Simulation summary

| crystal | symmetry | system | method | result |
|---|---|---|---|---|
| orthorhombic sodium mercury bismuth oxide Na3HgBiO | Cmcm | (111) face | r2SCAN | surface energy 0.3 J/m2 |
| monoclinic barium bismuth oxide Ba4Bi2O9 | P21/c | - | r2SCAN | formation energy -2.1 eV/atom |